Calculated properties

Task: estimate the HISS result for the (110) surface plane of BeGeSb2 (I-42d, No. 122) (8.2 Å thick film).
Answer: calculated lowest direct band-gap energy E_dir 1.263 eV

Q: What does r2SCAN meta-GGA give for the (010) surface plane of GeSi3C3Sn (Amm2, No. 38) (10.3 Å thick film)?
A: The electron work function is 4.92 eV.

Task: estimate the SevenNet-0 (machine-learned potential) result for the V_O⁰ defect (4-fold site) in SrTi2Nb2O6 (P4/mmm, No. 123) (pure-element reservoirs, 33-atom supercell).
Answer: energy of formation 5.51 eV

Q: What does r²SCAN+rVV10 give for Li2PbMnCl6 (R-3, No. 148)?
A: The effective mass of electrons is 1.14 m_0.

Q: What does mBEEF give for the (110) surface plane of HfCrRuAl (F-43m, No. 216) (6.6 Å thick film) (remark: doubtful: it includes the strain energy of another functional's geometry)?
A: The γ_surf is 2.35 J m-2.

Task: estimate the r2SCAN meta-GGA result for the W_Cu defect in stannite-type Cu2ZnSnSe4 (1/8 substitution).
Answer: lattice constant a 5.749 Å, lattice parameter c 11.49 Å, mean dopant–neighbour distance over the 4 closest atoms 2.412 Å and volume change per atom 2.677 %

Task: estimate the DFT (PBEsol) result for the La_Sr defect in SrZn2Al6 (P4/mmm, No. 123) (1/4 substitution) (remark: doubtful).
Answer: N(E) within ~0.4 eV of E_F 0.426 states/eV per atom

Q: What does PET-MAD-S 1.6 (machine-learned potential) give for the (100) surface plane of MgAgCu2 (I4/mmm, No. 139) (5.8 Å thick film)?
A: The γ_surf is 1.24 J m-2.

Q: What does DFT-LDA give for Lu4SiCCl4 (P2/m)?
A: The calculated band gap E_g is 0.00 eV.

Task: estimate the HSE06 hybrid DFT result for the Re_Nb defect in Cr3Si-type Nb3Si (1/24 substitution) (remark: doubtful: the cell isn't fully relaxed).
Answer: energy of substitution -0.50 eV

Q: What does vdW-DF3-opt2 give for the Si_Ge defect in LaYGeSe (R3m, No. 160) (1/7 substitution) (remark: doubtful: it includes the strain energy of another functional's geometry)?
A: The energy of substitution is 0.46 eV.

Q: What does r²SCAN+D3(BJ) give for Bi3SbP4S4 (P1, No. 1)?
A: The enthalpy of formation is -0.12 eV atom⁻¹.

Q: What does r2SCAN meta-GGA give for the Al_Sn defect in Pd6SnBi2 (Cm, No. 8) (1/4 substitution)?
A: The energy of substitution is -0.47 eV.

Task: estimate the r2SCAN meta-GGA result for the Ni_Fe⁰ defect (next to 4 Co and 4 Ni) in Fe4Co3Ni (Pmmm, No. 47) (32-site supercell).
Answer: N(E) within ~0.4 eV of E_F 0.594 states/eV per atom, spin polarisation near the Fermi level -53.92 %, total spin magnetic moment of the cell 71.07 μB and maximum atom-resolved spin moment 3.148 μB

Q: What does vdW-DF-cx give for the Se_S defect in CdI2-type SiS2 (1/36 substitution) (remark: doubtful: it includes the strain energy of another functional's geometry)?
A: The energy of substitution is 0.71 eV.

Q: What does DFT (PBEsol) give for a (110)-cut slab of TaRh2Al (≈10 Å thick, Al → In substitution at the outermost Al sites)?
A: The calculated band gap E_g is 0.00 eV.

Task: estimate the r2SCAN meta-GGA result for Hf2TiSi2 (P4/mbm, No. 127).
Answer: N(E) within ~0.2 eV of E_F 0.731 states/eV per atom

Q: What does r2SCAN meta-GGA give for the Au_Ag defect (next to 6 Ag and 6 Co) in Co5Ag3 (P1, No. 1) (1/12 substitution)?
A: The N(E) within ~0.4 eV of E_F is 0.738 states/eV per atom, the spin polarisation near the Fermi level is -65.47 %, the total spin magnetic moment of the cell is 36.84 μB and the maximum atom-resolved spin moment is 1.967 μB.

Q: What does optB86b-vdW give for the (010) surface of Cr5Al (Cmmm) (12.1 Å film) (remark: doubtful)?
A: The total magnetic moment per atom is 0.39 μ_B/atom.

Task: estimate the HSE12s result for the (10-10) surface of PtCu2 (P-3m1) (6.9 Å film).
Answer: calculated band gap E_g 0.00 eV

Q: What does DFT (PBEsol) give for the (11-20) surface of BaIrNiCu (R3m) (6.3 Å film)?
A: The N(E) within ~0.2 eV of E_F is 1.319 states/eV per atom.

Q: What does r²SCAN+rVV10 give for Ra2ZrO4 (I4/mmm, No. 139) (remark: doubtful)?
A: The effective mass of electrons is 0.57 m_0.

Q: What does DFT (PBEsol) give for La2TiMn3B4 (C222, No. 21)?
A: The total magnetic moment per atom is 0.20 μ_B/atom.

Task: estimate the HSE12 result for the (100) surface plane of ScRhAu2 (I4/mmm, No. 139) (5.8 Å thick film).
Answer: calculated band gap E_g 0.00 eV